Computed values

compound & symmetry & case & theory & remark & result \\
\hline
wurtzite GaN containing 12.5 at.% boron relative to total cations & - & stress-free, one quasi-random Ga42B6N48 cell, lowest unconstrained path found for polarization reversal in 48 formula units & r2SCAN+rVV10 & - & volume per cation site (at the transition state) 21.53 Å³; c/a ratio (at the transition state) 1.646; calculated band gap (at the transition state) 2.59 eV \\
gaseous Fe(CO)3 & - & - & PBE0-D3(BJ) & - & shortest Fe-C distance (centre to ligand) 1.802 Å; longest Fe-C distance (centre to ligand) 1.838 Å; intrinsic atomic orbital charge on the central Fe 0.52 e; Bader charge on the central Fe 0.73 e \\
Cl-covered Si(001)-2×1 & - & band of the Ge-Cl stretch of Cl bonded to Ge (one mode per cell) at the reacting site before the step H(g) + Cl* → HCl(g) (at a surface Ge atom next to Ge), 2.4 nm² cell & r2SCAN+rVV10 & - & harmonic wavenumber 405 cm-1 \\
TiAl (titanium aluminide) & P4/mmm & free-standing 0.69 nm thick (111) film, indices of the four-atom cell, 3 atomic layers, 300 K, current along [1-10] & RPBE on rescaled r2SCAN geometries & not checked against measurements; functionals differ widely on its moments & ballistic conductance per width 5.11 G₀/nm; ballistic conductance per cross-sectional area 0.564 ×10¹⁵ S/m²; ratio to the bulk's ballistic conductance per area 0.670; ratio to the bulk's conductivity (at the same constant relaxation time) 0.423; share of the ballistic conductance in the majority spin channel 41 % \\
gaseous SiMeF3 & - & name: trifluoro(methyl)silane & ωB97M-V//ωB97X-D3(BJ) & - & C 2p share of the orbital emptied by vertical ionization 53 %; F 2p share of the orbital emptied by vertical ionization 28 %; H 1s share of the orbital emptied by vertical ionization 6 %; Si 3s share of the orbital emptied by vertical ionization 4 %; share of the orbital emptied by vertical ionization that lies outside the free atoms' occupied shells 4 %; root-mean-square radius of the orbital emptied by vertical ionization 1.6 Å \\
the gas-phase reaction SiMe2(OMe)2 + NH3 → SiMe(NH2)(OMe)2 + CH4 & - & - & PBE0-D3(BJ) & - & reaction enthalpy at 298 K -61.7 kJ/mol; reaction entropy at 298 K and 1 bar 1 J/(mol K) \\
CuAl2 (copper dialuminide) & I4/mcm & randomly placed Al atoms on Cu sites, 2.9 per 100 lattice sites, or 9% of the Cu sites & PBEsol & - & shortest distance from Cu to the nearest Cu 2.40 Å; shortest distance from Cu to the nearest Al 2.37 Å; shortest distance from Al to the nearest Al 2.53 Å \\
gas-phase reaction e + ZrF4(NH3) → NH3⁺ + ZrF4 + 2e & - & - & ωB97M-V//ωB97X-D3(BJ) & not checked against measurements & thermochemical threshold energy at 0 K 11.08 eV \\
gas-phase dissociative electron attachment e⁻ + GaMe3(AsH3) → GaMe2(AsH3)⁻ + CH3 & - & - & PBE0-D3(BJ)//ωB97X-D3(BJ) & not checked against measurements & thermochemical threshold energy at 0 K 2.25 eV \\
amorphous Si3N4 with surface densities of 4.3 NH2 and 4.3 NH per nm² & - & reaction RuO4 → RuO4* (in which the surface's Si-N bond parts) at a full inhibitor layer of benzotriazole (bound by benzotriazole + NH2* → C6H4N3* + NH3; 3.4 per nm²), less one molecule per cell,, 1.16 nm² cell, gas at 10 Pa & transition-state theory on rev-vdW-DF2//r2SCAN+rVV10 & not checked against measurements; from a constrained structure, not a true saddle; its edge-sharing tetrahedra may be unusually reactive; one patch of a glass that a learned potential made; the final products' energy is unknown; the slab has a lower form; with estimated vibrations & log10 of the net rate per site in s⁻¹, ignoring competing reactions (150 °C) -47.0; log10 of the net rate per site in s⁻¹, ignoring competing reactions (250 °C) -37.9; log10 of the net rate per site in s⁻¹, ignoring competing reactions (350 °C) -31.6 \\
one nickel atom incorporated on the molybdenum sublattice of tetragonal MoSi2 at 3.1 Å below the silicon-terminated (112) face & - & - & BEEF-vdW on rescaled rev-vdW-DF2 geometries & the same calculation in rev-vdW-DF2 missed its lab check on pure metals & substitution energy (Ni taken from ferromagnetic solid Ni, Mo returned to solid Mo) 1.35 eV; segregation energy (from the like site 5.0 Å deep, negative if this site is favored) -0.52 eV \\
one Fe atom on free-standing monolayer 1H-NbS2 with two S vacancies, one in each face and as close as they can be & - & at the transition state for passing through & rev-vdW-DF2 & - & distance from the sheet's mid-plane 0.20 Å; Bader charge of Fe -0.45 e; Hirshfeld moment of Fe 1.11 μB; net spin moment 1.45 μB; shortest Fe-Nb distance 2.26 Å; deformation energy of the sheet 0.52 eV \\
thermal ALD of Ni2Si on Ni-terminated δ-Ni2Si(100) (axes b < a < c) from NiCp2, then SiCl4, then H2 & - & doses: 10 Pa for 2 s then 100 Pa for 10 s then 100 Pa for 10 s, with 5 s purges & a mean-field microkinetic model on r2SCAN+rVV10//rev-vdW-DF2 (worse than guessing on published processes) & this model missed its lab check; the model has no sink for the precursor's carbon, so any that stays limits growth; self-limited growth & net Ni growth per cycle (200 °C) 0.98 atoms/nm²; net Si growth per cycle (200 °C) 0.49 atoms/nm²; net Ni growth per cycle (300 °C) 0.78 atoms/nm²; net Si growth per cycle (300 °C) 0.39 atoms/nm²; net Ni growth per cycle (400 °C) 1.9 atoms/nm²; net Si growth per cycle (400 °C) 0.93 atoms/nm² \\
HfO2 (001) facet (monoclinic, aminated, bridging NH2 density 3.8 nm⁻², bridging OH density 3.8 nm⁻²) after an areal HCl uptake of 5.7 nm⁻² & - & 1.05 nm² cell & r2SCAN+rVV10 & a rebuilt layer, which a real surface needn't reach; from a provisional projection; the starting surface has a lower form & mean H-N ICOHP (added H bonded to 1 N) -8.65 eV; mean H-N bond order ICOBI (added H bonded to 1 N) 0.81 \\
decomposition of surface-bound CCHCHCHC to surface-bound CHCHC and CHC on silicon-terminated NiSi2(111) & - & - & RPBE//rev-vdW-DF2 & the surface itself rearranges & activation barrier from the adsorbed reactant 1.33 eV \\
rutile TiO2 with 2 Ti replaced by Ga and 2 O by Cl in a supercell of 8 formula units & - & lowest arrangement found, stress-free, space group Cm, the ideal rutile cell's axes a ≤ b, single domain at 0 K and fixed strain & PBEsol & the same calculation in r2SCAN+rVV10 missed its lab check; the cell is polar, so this may be a frozen ferroelectric's response; undoped rutile TiO2 comes out much too soft & mean static permittivity 38.2; static permittivity along a 34.9; static permittivity along b 34.9; static permittivity along c 44.8 \\
zinc-blende cadmium sulfide & F-43m & Fe_{Cd} & DD-RSH-CAM & less sure for a partly filled d or f shell; this method missed its lab check & transition level above valence band (+1/0) 1.14 eV; transition level below conduction band (+1/0) 1.54 eV \\
NbSi2 (niobium disilicide) & P6_222 & randomly placed Si atoms on Nb sites, 12.2 per 100 lattice sites, or 37% of the Nb sites & LDA on PBEsol geometries & the lattice partly rebuilt itself on relaxing & density of states at the Fermi level 0.34 states/(eV atom) \\
wz-GaN:Zn,Ti with 16.7% Zn and 16.7% Ti as percentages of all cation sites & - & (0001) film at -2% biaxial strain, one quasi-random Ga32Zn8Ti8N48 cell & r2SCAN+rVV10 & not checked against measurements & lattice constant a 3.145 Å; lattice constant c 5.255 Å \\
amorphous InGaZnO4 (cooled at 3 K/ps) & - & Ga atom (with a share of the trapped electrons; neighbours O at 1.88, 1.93 and 1.94 Å; nearest metal Zn at 2.40 Å; 1.53 Å from the defect) at an O vacancy holding one H (charge -1; as H on metal; the missing O was bonded to 2 In and 1 Zn; nearest metals Zn at 1.4 Å, Ga at 1.5 Å, In at 2.4 Å, Zn at 2.9 Å and Zn at 3.5 Å) & r2SCAN ΔSCF & not checked against measurements; a learned potential made the glass; metals trap two of the electrons, and in HSE06 such forms are almost never as stable as charge +1; without the cell's charged background, about 0.2 eV higher per unit of positive charge & core-level Ga 2p binding-energy shift (relative to its element's mean in the defect-free film) -0.37 eV \\
zinc-blende SiGe & - & W_{Si}, an ordered alloy, net spin 2 μB at charge 0 and 1 μB at charge -1 & r2SCAN & the same atoms are lower as another defect; the spin is unsure; one charge would lose its carrier to a band; this method missed its lab check & transition level above valence band (0/-1) 0.84 eV; transition level below conduction band (0/-1) -0.07 eV \\
an isolated pair of neutral Co and Rb atoms & - & lowest electronic state found, spin-unrestricted & scalar-relativistic PBE0 & unlike r2SCAN's & net number of unpaired spins (1.6 Å apart) 2 \\
vanadium on Mo's site beside a vacancy of Te in free-standing monolayer 2H-MoTe2 & - & - & r2SCAN+rVV10 & not checked against measurements & binding energy (positive if they attract) (between neutral defects) 0.12 eV \\
gas-phase reaction Si(OiPr)4 → Si(OH)(OiPr)3 + propene & - & - & CCSD(T)//PBE0-D3(BJ) & not checked against measurements & activation enthalpy at 298 K (one step) 256.7 kJ/mol \\
Ti + Nb system (two neutral atoms in free space) & - & lowest electronic state found, head-on collision, by centre-of-mass energy & scalar-relativistic MP2 & not checked against measurements; far from CCSD(T), as second order isn't enough & distance of closest approach (at 1 eV) 1.512 Å; distance of closest approach (at 3 eV) 1.475 Å; distance of closest approach (at 10 eV) 1.375 Å; distance of closest approach (at 30 eV) 1.228 Å \\
hcp ruthenium & P6_3/mmc & V_{Ru}–Re_{Ru} complex, in the lowest form on its migration path & r2SCAN & a rival form or path lies close; the same calculation in PBEsol missed its lab check & relaxation volume -3.0 Å³ \\
a-Si2N2O & - & reaction Si-N + NH3 → Si-NH2 + H-N of one molecule with one Si-N bond, at one 1.69 Å bond picked as typical, with the attacked Si bonded to 1 O and 3 N, and the leaving N to 3 Si at angles of 90° and 156° to the bond & PBE0-D3(BJ) on r2SCAN+rVV10 geometries & the same calculation in r2SCAN+rVV10 missed its lab check on reaction energies; a learned potential made the glass; other bonds change too; the attacked bond doesn't fully break & reaction energy (from the free gas and the empty glass, negative if favourable) 1.43 eV \\
bare W(110) & - & reaction [S]* + Hf(OtBu)4 → OtBu* + [S]Hf(OtBu)3* (Hf(OtBu)4 = tetrakis(tert-butoxo)hafnium) at a full inhibitor layer of butanethiol (bound by BuSH → C4H9* + S* + ½ H2; 2.7 per nm²), 1.48 nm² cell, gas at 10 Pa & transition-state theory on optB88-vdW//r2SCAN+rVV10 & not checked against measurements; the product can fall back, so it assumes a further step that takes 1 s; with estimated vibrations & log10 of the net rate per site in s⁻¹, ignoring competing reactions (150 °C) -29.6; log10 of the net rate per site in s⁻¹, ignoring competing reactions (250 °C) -28.1; log10 of the net rate per site in s⁻¹, ignoring competing reactions (350 °C) -27.1 \\
amorphous In-Ga-Zn-O (In:Ga:Zn = 2:1:1) & - & Ga atom (bonded to 4 O; 2.87 Å from the defect) at an O vacancy (charge +2; the missing O was bonded to 2 In and 1 Ga; nearest metals In at 2.2 Å, Ga at 2.9 Å, Zn at 3.2 Å, In at 3.4 Å and Ga at 3.8 Å) & LAK on r2SCAN geometries & such values missed their lab check; a learned potential made the glass & quadrupole coupling C_Q of ⁷¹Ga -16.1 MHz \\
La4B2CI5 & C2/m & r2SCAN structure, axes b < c < a & r2SCAN with spin–orbit coupling + Boltzmann transport with a constant mean free path & the same calculation in r2SCAN missed its lab check; without dispersion, so weakly bound layers or chains may lie too far apart; a component's sign depends on the scattering that is assumed; so anisotropic that a polycrystal's value can lie far from the mean; numerically unsure, as it hardly conducts in one direction & ordinary weak-field Hall coefficient at 295 K (negative if electron-like) (averaged over directions) -286 ×10⁻¹⁰ m³/C \\
initially bare NiSi(010), in the setting Pnma, whose b is the shortest axis, after adsorbing 0.9 H per nm² & - & reaction H(g) → H(surface), 1.13 nm² cell & RPBE//r2SCAN+rVV10 & not checked against measurements; the starting surface has a lower form & mean reaction energy (from zero up to this coverage) -2.74 eV \\
SiHCl* → SiCl* + H* on the Si-terminated TaSi2(10-12) surface & - & - & harmonic transition-state theory on r2SCAN+rVV10//rev-vdW-DF2 & the same calculation in rev-vdW-DF2 missed its lab check on barriers & log10 of the forward rate constant in s⁻¹ (200 °C) 13.0; log10 of the forward rate constant in s⁻¹ (300 °C) 13.1; log10 of the forward rate constant in s⁻¹ (400 °C) 13.1; log10 of the backward rate constant in s⁻¹ (300 °C, per site at unit coverages) 10.0 \\